{"formula": "CoRu", "sg": "Pmma", "xc": "r2SCAN, with independent particles", "extinction coefficient k of the film at 193 nm": 2.22, "refractive index n of the film at 193 nm": 0.92, "layer thickness d (OD = 3, λ = 193 nm) [nm]": 51}
{"formula": "TmCo2Ga3", "sg": "Cmcm", "xc": "r2SCAN, with independent particles", "extinction coefficient k of the film at 193 nm": 2.37, "refractive index n of the film at 193 nm": 1.64, "layer thickness d (OD = 3, λ = 193 nm) [nm]": 45}
{"formula": "Tl2Mg4Ac", "sg": "P42/mnm, no. 136", "xc": "r2SCAN, with independent particles", "extinction coefficient k of the film at 193 nm": 1.70, "refractive index n of the film at 193 nm": 0.44}
{"formula": "Ga2ZnAu2", "sg": "P63/mmc, no. 194", "xc": "r2SCAN, with independent particles", "extinction coefficient k of the film at 193 nm": 1.64, "refractive index n of the film at 193 nm": 0.91, "layer thickness d (OD = 3, λ = 193 nm) [nm]": 69}
{"formula": "V4O7F5", "sg": "P1, no. 1", "xc": "r2SCAN+U with the gap of HSE06, with independent particles", "extinction coefficient k of the film at 193 nm": 1.33, "refractive index n of the film at 193 nm": 1.80}
{"formula": "CrScSr2AsO3", "sg": "P4/nmm, no. 129", "xc": "r2SCAN, with independent particles", "extinction coefficient k of the film at 193 nm": 1.37, "refractive index n of the film at 193 nm": 2.29, "layer thickness d (OD = 3, λ = 193 nm) [nm]": 76}
{"formula": "Fe7Ta6", "sg": "R-3m, no. 166", "xc": "r2SCAN, with independent particles", "extinction coefficient k of the film at 193 nm": 2.43, "refractive index n of the film at 193 nm": 1.47}